Computed values

GaSi23 (Pm-3n)
functional: DFT (r2SCAN)
Vzz(Ga): 0.00 ×10²¹ V/m²

Na3Mn2ZrTe6 (C2/m)
functional: r²SCAN+rVV10
size of the spin moment per manganese atom with spin-orbit interaction included: 4.34 μ_B
total spin magnetic moment with spin-orbit coupling: 9.15 μB per formula unit

Sr3Pt8Au (R3m)
functional: DFT (r2SCAN)
real dielectric function ε1(633 nm): -5.4
ε2 at 633 nm: 20

La10Se19 (P4_2/n)
functional: r²SCAN+rVV10
ΔE_hull: 0.0 meV per atom
cohesive energy: 5.33 eV/atom
density: 6.27 g/cm³

ScTi4Pt5 (P4/mmm)
functional: DFT (r2SCAN)
V/N: 15.7 Å³/atom

Mg3Nb2O8 (C2/m)
functional: DFT (r2SCAN)
Vzz(Nb): 6.91 ×10²¹ V/m²
EFG asymmetry parameter η at the Nb site: 0.99
Nb quadrupolar coupling constant CQ (absolute value): 53.5 MHz
highest-frequency Nb NQR line: 8.17 MHz

Hg3ZrO2F6 (P-3m1)
functional: r²SCAN+rVV10
mean net atomic charge of Hg from Bader analysis: 1.17 e
mean net atomic charge of Zr from Bader analysis: 2.88 e
mean net atomic charge of O from Bader analysis: -0.91 e
mean net atomic charge of F from Bader analysis: -0.76 e

Nb2O5 (P212121)
functional: DFT (r2SCAN)
Bader volume averaged over Nb sites: 9.9 Å^3
Bader volume averaged over O sites: 15.9 Å^3

IrPt2Zn5 (I4/mmm)
functional: DFT (r2SCAN)
ΔHf: -0.37 eV/atom

Mg2MnSbO6 (P1)
functional: r²SCAN+U
stiffness coefficient c44: 85.1 GPa
stiffness coefficient c55: 96.5 GPa
stiffness coefficient c66: 98.4 GPa
stiffness coefficient c14: 4.3 GPa
stiffness coefficient c15: -1.8 GPa
stiffness coefficient c16: 16.2 GPa

Ca2Pd2GaAl (Ibam)
functional: DFT (r2SCAN)
Vzz(Ca): 0.70 ×10²¹ V/m²
EFG asymmetry parameter η at the Ca site: 0.13
Ca quadrupolar coupling constant CQ (absolute value): 0.692 MHz
highest-frequency Ca NQR line: 0.148 MHz
Vzz(Pd): 1.96 ×10²¹ V/m²
EFG asymmetry parameter η at the Pd site: 0.05

Na3Fe(NH3)(CN)5·7H2O (P-1)
functional: r²SCAN+rVV10
effective electron mass in the a direction: 2.4 mₑ